First-principles data

[DFT-r2SCAN] Au2LiPO4 [I-4, #82]: formation energy = -1.35 eV per atom
[DFT-r2SCAN] ordered Sc0.8Ga0.2N [Immm, #71]: formation energy = -1.78 eV per atom
[WC] Al5As3Se3 [Pmm2]: formation energy = -0.61 eV per atom
[DFT-PBEsol] ordered Sn0.5Si0.1Ge0.4 [Cm, #8]: formation energy = 0.07 eV per atom
[DFT-r2SCAN] Mn4FeNi5 [P2/m, #10] (remark: doubtful: it includes the strain energy of another functional's geometry): formation energy = 0.20 eV per atom
[PET-MAD-S 1.6+D3(BJ) (machine-learned potential)] ordered CuAlTe0.25Se0.75S [P1, #1]: formation energy = -0.81 eV per atom
[DFT-r2SCAN] CaLa2Ni4Ga2 [C2/m, #12]: formation energy = -0.45 eV per atom
[PET-OMAD-S+D3(BJ) (machine-learned potential)] Cs2TlCl5 [I4mm, #107]: formation energy = -1.53 eV per atom
[BEEF-vdW] ZrSn2PtSe8 [C2, #5], two-dimensional (2D) nanosheet, 1 monolayer (remark: doubtful: it includes the strain energy of another functional's geometry): formation energy = -0.49 eV per atom
[DFT-PBEsol] Na2CdSnS4 [I-4, #82]: formation energy = -0.79 eV per atom
[WC] Ba2Sr2HfSnS8 [Pm, #6] (remark: doubtful: it includes the strain energy of another functional's geometry): formation energy = -1.82 eV per atom
[rVV10] BiSb5SeTe8 [Cm, #8]: formation energy = -0.14 eV per atom
[DFT-PBEsol] KAlTe2 [C2/c, #15]: formation energy = -0.73 eV per atom
[DFT-HSE06] Hf2Rh2Au [P4/mbm] (remark: doubtful: it includes the strain energy of another functional's geometry): formation energy = -0.88 eV per atom
[DFT-r2SCAN] Sr2Cu [Pnma]: formation energy = -0.04 eV per atom
[PET-MAD-S 1.6 (machine-learned potential)] IrB [Pnma]: formation energy = -0.30 eV per atom